Crystal; Symmetry; Case; experiment; Theory; Remark; Result
CuRuTi2; P4mm, tetragonal; -; -; DFT-PBEsol; -; cell volume per atom 14.1 Å³/atom
Ru2BiNaO6; R3, rhombohedral; -; -; DFT-PBE; -; cell volume per atom 12.0 Å³/atom
AlGaNP; P3m1, trigonal; +1.2% uniaxial strain along [11-20]; -; DFT (LDA); -; "strain energy 0.937 meV per atom; applied uniaxial stress (σ > 0 for tension) 1.625 GPa"
SiGe; Imm2, orthorhombic; -; -; MACE-MPA-0 (machine-learned potential); -; cell volume per atom 21.8 Å³/atom
GaInAsSb; P3m1, trigonal; -1% biaxial strain in the (0001) plane; -; DFT-PBE; -; "electronic density of states near the Fermi level (within about 0.2 eV) 0.124 states/eV per atom; strain energy 1.858 meV per atom; average in-plane stress (tensile positive) -0.952 GPa"
Fe2Co4PbSi; R-3m; +0.5% biaxial strain in the (0001) plane; -; RPBE; -; calculated Eg 0.00 eV
marcasite-type ruthenium diphosphide; Pnnm, orthorhombic; +1% uniaxial strain along [100]; -; DFT-PBEsol; -; "harmonic mean of the directional hole effective masses 0.252 m0; strain energy 1.348 meV per atom; applied uniaxial stress (σ > 0 for tension) 3.231 GPa"
MoNbS3Se; -; sheet, -1.5% uniaxial strain along a shortest lattice vector; -; DFT-PBE; -; "electronic density of states near the Fermi level (within about 0.2 eV) 0.485 states/eV per atom; strain energy 2.400 meV per atom; in-plane uniaxial stress (+ tensile, − compressive) -1.630 N/m"
W4SeTe7; P3m1, trigonal; -; -; DFT (LDA); -; harmonic mean of the directional hole effective masses 1.119 m0
TaNbN2; P321; +1.5% uniaxial strain along [1-100]; -; DFT-PBEsol; -; "a 5.238 Å; c lattice constant 5.776 Å; crystal density 11.07 g/cc; average nearest-neighbor distance ⟨dNN⟩ 2.077 Å; shortest bond length from Nb to its first coordination sphere 2.039 Å; first-shell Nb bond distance (max.) 2.169 Å"
Hf2Si2SO7; Cm, monoclinic; -; -; DFT-PBE; doubtful; harmonic mean of the directional hole effective masses 1.611 m0
γ-CuI; F-43m; -; a = 6.05 Å, density 5.67 g/cm³ (marshite); DFT-PBE; -; "a 6.080 Å; crystal density 5.630 g/cc; average nearest-neighbor distance ⟨dNN⟩ 2.633 Å; shortest bond length from I to its first coordination sphere 2.633 Å; first-shell I bond distance (max.) 2.633 Å"